First-principles data

[rev-vdW-DF2//r2SCAN+rVV10] otherwise clean GaAs(111)A-2×2, reaction H2(g) + CH3* → H* + CH4(g) (exchange with a surface group; the molecule's H atom bonds to the surface group's C atom, and the rest of the molecule stays on the surface) at a surface Ga atom, co-adsorbed H on an adjacent As, slab supercell with 1.66 nm² surface area per side (remark: not checked against measurements): barrier height referenced to the adsorbed state = 1.45 eV, transition state energy with respect to the isolated reactants = 1.40 eV, ΔE‡_rev (adsorbed products) = 1.82 eV, energetic span δE, max(E_j − E_i) with state j after state i, desorption included = 1.45 eV
[HSE06] a Si vacancy near the interface of Al2O3 on Si(001), 4.6 Å into the Si from interface 1, the upper (001) face of Si against Al2O3, at a site bonded to 4 Si, Fermi level at the VBM of Si, against Si (remark: one site in one model; a nearby site is lower; a lower state of another sort isn't counted; not converged with the cell's size; not checked against measurements): formation energy (q = +1) = 3.39 eV
[r2SCAN] amorphous In-Ga-Zn oxide (In:Ga:Zn = 2:1:3), O atom (bonded to 2 Ga and 1 Zn; 3.30 Å from the defect) at an O vacancy holding one H (charge -1; as H on metal; the missing O was bonded to 2 In and 2 Zn; nearest metals In at 2.2 Å, In at 2.3 Å, Zn at 2.4 Å, Ga at 2.9 Å and Zn at 3.0 Å) (remark: such values missed their lab check; a learned potential made the glass; it may ionize in a larger cell; metals trap two of the electrons, and in HSE06 such forms are almost never as stable as charge +1): C_Q(¹⁷O) = 5.36 MHz, EFG tensor asymmetry = 0.45
[PBEsol] (101)-oriented alpha-cristobalite SiO2 with 4.9 Q3 Si-OH surface sites per nm², band of the bend of OH bonded to Si (mixed with the Si-O stretch of OH bonded to Si; the higher in wavenumber of 2 such; one mode per cell) at the reacting site after the step In-O-H* + HfCl4 → In-O-HfCl3* + HCl (earlier: InMe3 binds at O-H and loses Me as CH4, then H2O replaces the grafted group's Me with OH, releasing CH4 (twice)), cell area 1.6 nm² (remark: not checked against measurements; another conformer than in r2SCAN+rVV10; the product may have lower forms): infrared intensity per cell for polarization perpendicular to the surface = 7.5 km/mol
[r2SCAN ΔSCF on r2SCAN+rVV10 geometries] clean Cu(111), C atom (bonded to 3 H and N; one of 4 alike) of intact adsorbed Hf(NEtMe)4, surface concentration Γ = 0.67 nm⁻² (remark: its lab check passed, but had no case like this): C 1s BE (vs. E_F, one-point calibration to experiment) = 285.32 eV
[rev-vdW-DF2 on r2SCAN+rVV10 geometries] B/P co-doped amorphous silica (3 B and 2 P per 14 Si, Si28B6P4O75 supercell), reaction Si-O + HBr → Si-Br + H-O of one molecule with one Si-O bond, via the lowest-energy TS located among the bonds studied (remark: barely checked against measurements; the glass is a bond-switching model; probably about 0.2 eV too low, to judge by coupled cluster on molecules; a higher saddle may lie on the way): barrier to reaction from the molecule's energetically most favourable state beside the bond = 0.88 eV
[r2SCAN ΔSCF] amorphous In-Ga-Zn-O (In:Ga:Zn = 1:3:6), no defects, quench #6 (remark: such values missed their lab check; a learned potential made the glass): shift in the average binding-energy separation (O 1s minus In 3d) with respect to crystalline In2O3 = 0.14 eV, shift in the mean binding-energy separation (O 1s minus Ga 2p) with respect to crystalline β-Ga2O3 = -0.17 eV, shift in the average binding-energy separation (O 1s minus Zn 2p) with respect to crystalline ZnO = -0.26 eV
[rev-vdW-DF2 with HSE06 band edges] ordered In0.5Al0.5P (P-4m2), iridium replacing indium (Ir_In), atoms exchanged with reservoirs of the pure elements (remark: not checked against measurements): midgap formation energy = 1.62 eV, lowest-formation-energy charge state at midgap = 0.00 e
[r2SCAN] amorphous In-Ga-Zn-O (In:Ga:Zn = 10:1:1), In atom (bonded to 5 O; 3.80 Å from the defect) at interstitial H (charge -1; as a hydroxyl; nearest metals Ga at 2.4 Å, In at 2.6 Å, In at 2.7 Å, In at 2.7 Å and In at 3.2 Å) (remark: such values missed their lab check, which had only other elements; a learned potential made the glass; metals trap two of the electrons, and in HSE06 such forms are almost never as stable as charge +1; includes a lasting rearrangement of the glass; the sign means little, as η is near 1): indium-115 quadrupolar coupling C_Q = 202 MHz, EFG tensor asymmetry = 0.91
[HSE06 on r2SCAN geometries] a-InGaO (In:Ga = 3:1), In atom (bonded to 6 O; 3.56 Å from the defect) at interstitial H (charge -1; as a hydroxyl; nearest metals In at 2.4 Å, In at 2.6 Å, In at 2.8 Å, In at 2.8 Å and In at 3.5 Å) (remark: such values missed their lab check, which had only other elements; a learned potential made the glass; it may ionize in a larger cell; metals trap two of the electrons, and in HSE06 such forms are almost never as stable as charge +1; includes a lasting rearrangement of the glass): indium-115 quadrupolar coupling C_Q = 178 MHz
[r2SCAN + Landauer transport] ruthenium occupying nickel sites at a Σ7 (321)/[-111] symmetrical tilt boundary in NiAl with the CsCl structure, solute concentration per unit boundary area: 1.09 nm⁻² (remark: this method missed its lab check on pure metals' clean boundaries; may not be converged): Δγ_GB (specific resistance change from the clean GB) = 0.1 fΩ m², RA product = 0.839 fΩ m², mean reflection coefficient for electrons = 46.7 %, Landauer conductance divided by cross-sectional area = 0.5562 ×10¹⁵ S/m²
[HSE06 on r2SCAN geometries] a-InGaO (In:Ga = 1:5), O atom (bonded to 3 Ga; 3.62 Å from the defect) at interstitial H (charge +1; as a hydroxyl; nearest metals Ga at 2.3 Å, Ga at 2.6 Å, Ga at 2.8 Å, Ga at 2.8 Å and Ga at 2.8 Å) (remark: such values missed their lab check; a learned potential made the glass): C_Q(¹⁷O) = 6.15 MHz
[r2SCAN] GaSb (F-43m) with Y on 3.12% of the Ga sites (5.5×10²⁰ cm⁻³), periodic array of neutral dopants, at the undoped r2SCAN+rVV10 lattice, site symmetry 3m (remark: another form is close in energy, and other methods may prefer it): mean lattice strain Δa/a on cell relaxation = 0.162 %, linear lattice strain per unit dopant concentration = 2.95 Å^3
[r2SCAN ΔSCF on r2SCAN+rVV10 geometries] bare Ta(110), C atom (in C4H12NSi; bonded to 3 H and N; one of 2 alike) of reacted SiMe2(NMe2)2 (split into C4H12NSi (on Ta), C2H5N (on Ta) and H (on Ta)), coverage 0.81 per nm² (remark: not checked against measurements; other products may be lower): work-function-corrected C 1s BE shift (adsorbate-free surface Φ added) relative to C bonded to 3 H and N in gas-phase Me2Si(NMe2)2 = -0.50 eV, initial-state part of the C 1s shift (relative to C bonded to 3 H and N in gaseous SiMe2(NMe2)2, after adding the adsorbate-free surface's work function) = 1.79 eV, final-state (screening) part of the C 1s shift (relative to C bonded to 3 H and N in gaseous SiMe2(NMe2)2, after adding the adsorbate-free surface's work function) = -2.29 eV
[RPBE//rev-vdW-DF2] H* on Si-terminated NiSi2(111) with Ni preadsorbed at a coverage of 15.6 nm⁻², surface cell area 1.15 nm² (remark: the same calculation in rev-vdW-DF2 missed its lab check on clean surfaces): energy of formation from H2(g) = 0.13 eV, change in adsorption energy relative to the clean surface (positive = weaker binding) = 0.35 eV
[optB88-vdW//rev-vdW-DF2] Ru(CO)4* → Ru(CO)3* + CO* on Ru(0001) with 7.9 CO/nm² preadsorbed, surface cell area 1.02 nm² (remark: the same calculation in rev-vdW-DF2 missed its lab check on clean surfaces' barriers; a ligand is bound by another atom than usual; only an estimate, as no saddle converged): transition-state energy relative to the adsorbed reactant = 0.27 eV
[HSE06] interstitial H near the interface of Al2O3 on Ge(001), 3.9 Å into the Ge from interface 1, the upper (001) face of Ge against Al2O3, bonded to 2 Ge at charge +1, bonded to 1 Ge at charge -1 (remark: one site in one model; shallow levels aren't counted): equilibrium charge state at E_F = E_VBM of Ge = 1 e, most stable charge state for a Fermi level at the Ge conduction-band edge = -1 e
[B2GP-PLYP-D3(BJ)//ωB97X-D3(BJ)] gas-phase dissociative ionization e⁻ + BMe2(CH2Ph) → BMe2⁺ + CH2Ph + 2 e⁻ (remark: not checked against measurements; spin-contaminated): thermochemical threshold E_th(0 K) = 9.97 eV
[ωB97M-V/C-PCM//B3LYP-D4] the aqueous cleavage of the Si-O bond of SiF3-OAl(OH)3⁻ (a cluster model of a silicate of Al) by HF, 3 further explicit waters, etchant at 1 mol/L, associative path (remark: this method missed its lab check; includes the metal's uptake of water; the metal may hold too few waters; forms with a further bridge, which can be much lower, were left out): free energy of the pre-reaction complex with respect to the isolated reactants at 25 °C = -1.1 kJ/mol, ΔG‡(TS1) vs. separated reactants (Si–F formation, 25 °C) = 16.2 kJ/mol, Gibbs free energy of the first intermediate (adduct) relative to the separated reactants at 25 °C = -11.1 kJ/mol, Gibbs free energy of TS2 (2 H transfers) relative to the separated reactants at 25 °C = 5.6 kJ/mol, Gibbs free energy of the second intermediate (adduct) relative to the separated reactants at 25 °C = -6.4 kJ/mol, G(TS3, Si-O forming) − G(separated reactants) at 25 °C = 3.9 kJ/mol
[RPBE-D3//r2SCAN+rVV10] Ta(NtBu)(NEt2)3 adsorbed on chlorinated rutile TiO2(110), with 2.6 terminal Cl and 2.6 bridging Cl per nm², adsorbed without dissociation, 0.44/nm² (remark: not checked against measurements; its spin isn't that in which it was relaxed; the gap nearly closes, so it's sensitive to the cell and method; depends on the slab's thickness): adsorption energy, negative when adsorption is favourable = -1.56 eV
[HSE06] monoclinic zirconium dioxide, scandium replacing zirconium paired with an oxygen monovacancy (Sc_Zr–V_O), charge +2, spin 1/2, on the O site with 3 Zr at a mean 2.09 Å, about C1 symmetry, nucleus: Zr with 7 O at 2.04 to 2.28 Å, 4.66 Å from the atom with the most spin (remark: the isotropic part is numerically unsure by about 3 MHz; the isotropic part lacks core polarization): ⁹¹Zr isotropic hyperfine coupling constant = -3.21 MHz
[HSE06 on r2SCAN geometries] GaP (gallium(III) phosphide) (F-43m), interstitial copper at the 30° Shockley partial with an gallium core, Burgers vector 1/6⟨112⟩, line along ⟨110⟩, glide plane (111), core structure: glide set, with its core atoms paired along the line, one defect per 15.4 Å of line (remark: not checked against measurements): equilibrium charge state q at the dislocation core for E_F = E_VBM + E_g/2 = 1 e, thermodynamically stable defect charge state in bulk, midgap Fermi level = 1 e, ε(+1/-1) − E_VBM in the bulk = 2.07 eV
[LAK on r2SCAN geometries] amorphous In-Ga-Zn oxide (In:Ga:Zn = 1:4:1), O atom (bonded to 1 In and 2 Ga; 2.74 Å from the defect) at an O vacancy (charge 0; the missing O was bonded to 3 Ga and 1 Zn; nearest metals Ga at 1.4 Å, Ga at 1.8 Å, Ga at 2.4 Å, Zn at 2.5 Å and Ga at 3.7 Å) (remark: such values missed their lab check; a learned potential made the glass): C_Q(¹⁷O) = 3.49 MHz
[optB86b-vdW on r2SCAN geometries] Mo3Al (Pm-3n), nickel diffusing by the vacancy mechanism, substitutional on the Mo site, paired with a Mo vacancy, chemical potentials limited by the elemental phases or spontaneous vacancy formation, competing compounds neglected (remark: the same calculation in r2SCAN missed its lab check; an upper bound; diffusion in real samples may be far faster): activation energy for diffusion including vacancy formation in the molybdenum-rich limit = 5.49 eV, activation energy for diffusion including vacancy formation in the aluminum-rich limit = 5.19 eV
[r2SCAN with semicore states] a-InZnO (In:Zn = 1:2), Zn atom (bonded to 4 O at 1.99 to 2.04 Å) (the higher in coupling of 2 such), no defects, quench #5 (remark: such values missed their lab check; a learned potential made the glass): ⁶⁷Zn quadrupole coupling C_Q (eQV_zz/h) = 18.1 MHz
[r2SCAN ΔSCF on r2SCAN+rVV10 geometries] hydroxylated monoclinic HfO2(-111), with 2.3 terminal OH and 2.3 bridging OH per nm², Si atom (bonded to 2 F, and to O and Hf of the surface) of intact adsorbed SiF2, coverage 0.76 per nm² (remark: its lab check passed, but had no case like this): Si 2p3/2 binding energy (referenced to the vacuum level of the adsorbate-free surface, calibrated to one measured line) = 107.13 eV
[r2SCAN] a-InGaO (In:Ga = 1:2), O atom (bonded to 3 Ga; 2.86 Å from the defect) at interstitial H (charge -1; as a hydroxyl; nearest metals Ga at 2.5 Å, Ga at 2.6 Å, In at 2.6 Å, Ga at 2.8 Å and In at 2.8 Å) (remark: not checked against measurements; a learned potential made the glass; metals trap two of the electrons, and in HSE06 such forms are almost never as stable as charge +1; includes a lasting rearrangement of the glass; without the cell's charged background, about 0.2 eV higher per unit of positive charge; with the core hole its sign may differ): initial-state O 1s core-level binding energy shift relative to the O average in the defect-free film = 0.08 eV, initial-state chemical shift of the O 1s XPS binding energy from the same atom's defect-free value = 0.07 eV
[r2SCAN+rVV10] AlN(0001), with OH on three in four of the top Al atoms and H2O on the rest, after replacing 9.0 OH per nm² by Br, 1.00 nm² cell (remark: a rebuilt layer, which a real surface needn't reach; the polar slab has an unscreened field; the starting surface has a lower form): broken backbonds per supercell = 6
[LAK ΔSCF on r2SCAN geometries] a-GaZnO (Ga:Zn = 1:2), Zn atom (neighbours O at 1.87, 1.88 and 1.99 Å; nearest metal Zn at 2.84 Å; 2.83 Å from the defect) at an O vacancy (charge +2; the missing O was bonded to 2 Ga and 1 Zn; nearest metals Zn at 2.8 Å, Ga at 2.9 Å, Ga at 3.0 Å, Zn at 3.0 Å and Ga at 3.3 Å) (remark: not checked against measurements; a learned potential made the glass; includes a lasting rearrangement of the glass; without the cell's charged background, about 0.2 eV higher per unit of positive charge): Zn 2p XPS binding energy shift vs. the mean over Zn atoms in the defect-free film = 0.73 eV
[HSE06] N-for-Si substitution in the near-interface region of SiO2 on polar-oriented 4H-SiC, 0.6 Å into the 4H-SiC from interface 2, the C face, (000-1), of 4H-SiC against SiO2, at a site bonded to 4 C, Fermi level at the VBM of 4H-SiC, against N2 molecules and Si (remark: one site in one model; includes a wider rearrangement of the stack; its depth differs with its charge; not checked against measurements): formation energy (q = +2) = 1.47 eV
[PBEsol] In-substituted wurtzite GaN (16.7% cation-site substitution), (0001) epitaxial film, biaxial strain of -2%, alloy modelled by one Ga40In8N48 SQS, spatially uniform P reversal passing through hexagonal BN-like layers (remark: not checked against measurements): ferroelectric switching barrier = 611.6 meV per formula unit, ΔE(reversed − initial), same dopant site occupancy = 0.2 meV per formula unit, spontaneous polarization P_s (half the switched charge along c) = 137.0 μC/cm2
[PBEsol] layered hexagonal AlN (layers constrained to be planar) doped with 18.8% Be on the cation sublattice and charge-compensated by 6.25% vacancies on the N sublattice, zero external stress, random alloy modelled by one Al39Be9N45 SQS (remark: not checked against measurements): a lattice parameter = 3.276 Å, c-axis lattice constant = 4.083 Å